{"formula": "Hg₂SeTe", "sg": "P4̄m2, No. 115", "xc": "PET-OMat-S+D3(BJ) (machine-learned potential)", "E_form [eV per atom]": -0.11}
{"formula": "ScGe₂GaSe₅", "sg": "P3m1, No. 156", "xc": "LDA", "E_form [eV per atom]": -0.68}
{"formula": "SiSn", "sg": "P6₃mc, No. 186", "xc": "optB88-vdW", "E_form [eV per atom]": 0.17}
{"formula": "Sn₃Ge₃Si₂", "sg": "P3m1, No. 156", "xc": "PET-OMat-S (machine-learned potential)", "E_form [eV per atom]": 0.14}
{"formula": "CdIn2GeO6", "sg": "P-6m2", "xc": "r2SCAN+D3(BJ)", "E_form [eV per atom]": -1.52}
{"formula": "K2LiScCl6", "sg": "Fm-3m", "xc": "LDA", "E_form [eV per atom]": -2.22}
{"formula": "ScAlN₂", "sg": "P3m1, No. 156", "xc": "PBEsol", "E_form [eV per atom]": -1.55}
{"formula": "Ba₂GaTaO₆", "sg": "P4/mmm, No. 123", "xc": "MACE-MPA-0 (machine-learned potential)", "E_form [eV per atom]": -2.82}